Computed values

When the gas-phase reaction Ru(cyclo[CHCHCHCHN])(EtCp) + SiF(OSiH3)3 → Ru(cyclo[CHCHCHCHN])F + Si(OSiH3)3(cyclo[C(CH2CH3)CHCHCHCH]) (second reactant: a molecular model of a fluoride; surface modeled: silica) is calculated with PBE0-D3(BJ)//ωB97X-D3(BJ) (remark: not checked against measurements; the saddle lies below the separated products), the enthalpic barrier at 298 K from infinitely separated reactants along the singlet reaction path is 275.8 kJ mol⁻¹.
When the bimolecular gas-phase addition step HF + WOCl₄ → W(OH)Cl₄F is calculated with r2SCAN-D4//ωB97X-D3(BJ) (remark: not checked against measurements), the enthalpic barrier at 298 K from infinitely separated reactants along the singlet reaction path is 52.1 kJ mol⁻¹.